First-principles data

crystal; system; method; remark; result
complexation equilibrium [Pd(H₂O)₄]²⁺ + Br⁻ ⇌ [PdBr(H₂O)₃]⁺ + H₂O in water; -; r2SCAN-D4/SMD//B3LYP-D4 with no outer waters; "the same calculation in ωB97M-V/SMD missed its lab check; the method's mean absolute error on like measurements is 10.1 log units"; base-10 logarithm of the binding constant K at 25 °C 17.4
the aqueous equilibrium [Au(C3H4N2)(OH)] + C3H3N2⁻ ⇌ [Au(C3H3N2)2]⁻ + H2O; ligand, in any protonation state: pyrazole; DLPNO-CCSD(T)/CBS//B3LYP-D4 plus ωB97M-V/SMD solvation with no outer waters; "the same calculation in ωB97M-V/SMD missed its lab check; the method's mean absolute error on like measurements is 9.5 log units"; base-10 logarithm of the binding constant K at 25 °C 14.0
aqueous equilibrium [Zn(H2PO4)2(H2O)3] + H2PO4⁻ ⇌ [Zn(H2PO4)3(H2O)3]⁻; ligand, in any protonation state: phosphate; ωB97M-V/SMD//B3LYP-D4 with 12 explicit outer waters; "this method missed its lab check; the method's mean absolute error on like measurements is 2.5 log units"; "base-10 logarithm of the binding constant K at 25 °C -1.0; standard molar Gibbs energy of reaction at 25 °C 5.8 kJ mol⁻¹"
reaction of [Ce(H₂O)₈]³⁺ with C₅H₈NO₂⁻ in water to give [Ce(C₅H₈NO₂)(H₂O)₇]²⁺ and H₂O; ligand, in any protonation state: L-prolinate; ωB97M-V/C-PCM//B3LYP-D4 with no outer waters; the same calculation in ωB97M-V/SMD missed its lab check; base-10 logarithm of the binding constant K at 25 °C 16.5